Calculated properties

With Tersoff (force field), we obtain for GeSi7 [Pm] (+1.2% uniaxial strain along [001]) an energy relative to the unstrained cell of 1.280 meV/atom and a uniaxial stress, positive in tension of 1.688 GPa.

Calculations on LaYCo2O6 [P-3m1] with HSE (remark: not the ground state) yield a largest spin moment on one atom of 1.772 μB.

With PW91, we obtain for ordered In<sub>0.5</sub>Al<sub>1.5</sub>O<sub>3</sub> [Cm] (+1% biaxial strain parallel to (001)) a hole mass (harmonic mean over directions) of 3.506 m_e.

Calculations on Zn<sub>2</sub>CrFe<sub>3</sub>O<sub>8</sub> [R-3m] with r²SCAN yield a largest spin moment on one atom of 4.120 μB.

With GGA-PBE, we obtain for BaSr2Ru3O9 [Cmmm] a net moment of 0.36 μB per atom.

With r²SCAN, we obtain for ZnCd<sub>2</sub>Hg<sub>3</sub>S<sub>3</sub>Te<sub>3</sub> [Cm] (+1% (001) biaxial strain, out-of-plane dimension fixed) an energy relative to the unstrained cell of 1.981 meV/atom and a mean in-plane stress, positive in tension of 1.058 GPa.

Calculations on MgCdZnO<sub>3</sub> [P3m1] (under uniaxial strain of +3% in the [0001] direction) with PBE+D3 yield a lowest optical phonon at the zone centre (negative if imaginary) of 53.61 cm⁻¹.

Calculations on PbSi<sub>4</sub>C<sub>7</sub> [P-6] with HSE06@PBE yield a calculated smallest direct gap of 0.745 eV.

Calculations on an ultrathin sheet of GeAsSe (uniaxial strain ε<sub>yy</sub> = +1%, y in-plane and ⊥ shortest lattice vector) with GGA-PBEsol yield a calculated smallest direct gap of 1.715 eV.

With revPBE, we obtain for In2SbP [P-4m2] a volume of 32.0 Å³ per atom.

With optB88-vdW, we obtain for Ta<sub>2</sub>TiMoS<sub>8</sub> [Pmm2] (+1% biaxial strain parallel to (010)) a density of states within about 0.4 eV of the Fermi level of 0.638 states/eV per atom, an energy relative to the unstrained cell of 3.038 meV/atom and a mean in-plane stress, positive in tension of 2.329 GPa.

With GGA-PBE, we obtain for As2SiO5 [Cmc21] a volume of 15.4 Å³ per atom.

With rSCAN, we obtain for an ultrathin sheet of SnSeTe a density of states within about 0.2 eV of the Fermi level of 0.268 states/eV per atom.

With LDA, we obtain for PtPdSi<sub>2</sub> [Pmn2<sub>1</sub>] (under uniaxial strain of -3% in the [100] direction) a density of states within about 0.2 eV of the Fermi level of 0.285 states/eV per atom.

Calculations on ZnAl<sub>2</sub>SnN<sub>4</sub> [Pm] with PET-OMat-S (machine-learned potential) yield a bulk modulus of 156 GPa.

With PET-OMAD-S (machine-learned potential), we obtain for KLaAsCl [R3m] a bulk modulus of 28 GPa.